Calculated properties

Si4Ge3Sn (space group Amm2), neutral Si vacancy (next to 4 Si), 32-atom cell, from the pure elements
functional: r2SCAN+SOC
remark: doubtful: it includes the strain energy of another functional's geometry
formation energy E<sub>f</sub>: 1.6 eV

HfZr<sub>7</sub>N<sub>8</sub> (space group C2/m, #12)
functional: optB88-vdW
near-Fermi-level density of states (DOS, window half-width ≈ 0.4 eV): 0.333 states/eV per atom

NbW<sub>3</sub>Se<sub>8</sub> (space group Pmm2, #25), arsenic atom occupying a selenium lattice site (As<sub>Se</sub>) (site 2 of 4), sublattice concentration 1/16
functional: r2SCAN+D3(BJ)
lattice constant a: 3.344 Å
unit cell dimension b: 12.83 Å
length of lattice vector c: 5.795 Å
⟨d⟩ from the doped site to its 3 NNs: 2.534 Å
lattice volume change on a per-atom basis: -0.546 %

(010) Sc<sub>3</sub>Hf<sub>2</sub>ZrN<sub>6</sub> surface (space group C2/m, #12), t<sub>film</sub> = 14.3 Å
functional: GGA-PBEsol
specific surface energy: 3.2 J m-2

Au<sub>2</sub>In<sub>2</sub>SnBi (space group R3m, #160), neutral tin antisite on the bismuth site (Sn<sub>Bi</sub>), supercell of 24 atoms
functional: r²SCAN
maximum host-atom displacement: 0.145 Å

Pt<sub>3</sub>Ni<sub>5</sub>Ge<sub>5</sub>Si<sub>3</sub> (space group Cm, #8)
functional: LDA
near-Fermi-level density of states (DOS, window half-width ≈ 0.4 eV): 0.327 states/eV per atom

Hf<sub>6</sub>GaBi<sub>2</sub> (space group P-62m, #189)
functional: GGA-PBEsol
bulk elastic modulus: 118 GPa

Ga<sub>7</sub>P<sub>3</sub>As<sub>2</sub>Sb<sub>2</sub> (space group P1, #1), neutral antimony vacancy (V<sub>Sb</sub>) (site 1 of 2), supercell of 28 atoms
functional: r²SCAN
mean radial shift ⟨Δr⟩ of the defect's first neighbours (negative if inward): -0.224 Å
maximum host-atom displacement: 0.523 Å

LiYW<sub>2</sub>O<sub>8</sub> (space group P2/c, #13), sulfur atom occupying an oxygen lattice site (S<sub>O</sub>) (site 3 of 4), with 3.12% sulfur
functional: optB88-vdW
calculated largest gap near E<sub>F</sub>: 2.500 eV
calculated electronic gap between occupied and empty levels: 2.500 eV

Hf<sub>6</sub>PtSn (space group Pm-3, #200), gold atom occupying a platinum lattice site (Au<sub>Pt</sub>), sublattice concentration 1/4
functional: HSEsol
near-Fermi-level density of states (DOS, window half-width ≈ 0.4 eV): 0.646 states/eV per atom

CaScCu2Ga2 (space group P-3m1), (11-20) surface, 8.6 Å film
functional: vdW-DF
remark: doubtful: it includes the strain energy of another functional's geometry
specific surface energy: 1.4 J m-2

Hf3Te2 (space group I4/mmm), Ti substituting for Hf (10-fold site), 6.67% Ti
functional: HSE06+D3(BJ)
near-Fermi-level density of states (DOS, window half-width ≈ 0.4 eV): 0.396 states/eV per atom

HfNbSnS6 (space group P312)
functional: r2SCAN+D3(BJ)
calculated band gap: 0.0 eV

Sb<sub>4</sub>In<sub>2</sub>SeS<sub>7</sub>Cl<sub>2</sub> (space group P1, #1)
functional: GGA-PBEsol
atomic volume: 22 A^3/atom

(110) Sc<sub>2</sub>VC<sub>2</sub> surface (space group C2/c, #15), t<sub>film</sub> = 9.1 Å
functional: r²SCAN
mean nearest-neighbour distance: 2.060 Å
separation of the film's two opposite outermost atomic planes: 8.493 Å
minimum nearest-neighbour distance: 1.924 Å

TiSnS<sub>2</sub>Se<sub>2</sub> (space group P3m1, #156)
functional: HISS
calculated largest gap near E<sub>F</sub>: 1.082 eV
calculated electronic gap between occupied and empty levels: 1.082 eV